Simulation summary

WC (tungsten carbide) (P-6m2), migration of the O interstitial, along the slowest direction, in the (001) plane by PBEsol + harmonic transition-state theory on rescaled r2SCAN geometries and vibrations (remark: not checked against measurements; a lower path may have been missed; most of the impurity would be trapped at vacancies, so a measured diffusivity would be lower) -> common logarithm of the diffusion constant in m² s⁻¹ at 100 °C -43.2, common logarithm of the diffusion constant in m² s⁻¹ at 400 °C -26.5, common logarithm of the diffusion constant in m² s⁻¹ at 800 °C -18.7, activation energy for diffusion from the Arrhenius slope at 400 °C 2.78 eV, log₁₀ of the diffusivity prefactor in m²/s at 400 °C -5.6